First-principles data

monoclinic HfSnGeSi3N8 (Pm) | MACE-MPA-0 (machine-learned potential) | maximum zone-centre phonon frequency ω_max of the modelled cell: 896.0 cm-1 | mixing enthalpy with respect to Pm Sn2GeSi3N8 and Pm Hf2GeSi3N8: 3.241 meV atom⁻¹
cubic CsRbSnI6 (F-43m) | revPBE | maximum zone-centre phonon frequency ω_max of the modelled cell: 145.4 cm-1